We ran r2SCAN on r2SCAN+rVV10 geometries on a slab model of the monoclinic ZrO₂ (1̄11) surface (P21/c, free-standing, 6 cation layers) (bare, doped with 2 N for O and 1 O vacancy per 44 Å² cell, dopants in the second cation layer) (remark: not checked against measurements; includes a move of the O vacancy to the surface) and found that its nitrogen incorporation energy with uptake of NH₃ and release of H₂O is 2.749 eV per N and its change in vacuum-level offset upon doping (face nearer the dopants minus far face) is -0.46 eV.
When free-standing GeO₂ in the rutile structure (P42/mnm, (110) slab, thickness = 6 cation layers) (2×1 cell, bare, 2 N and 1 V_O per 36 Å² cell with N substituted for O, dopants in the second cation layer) is calculated with PBEsol on r2SCAN+rVV10 geometries (remark: not checked against measurements), the nitrogen incorporation energy with uptake of NH₃ and release of H₂O is 2.008 eV per N and the change in vacuum-level offset upon doping (face nearer the dopants minus far face) is -1.52 eV.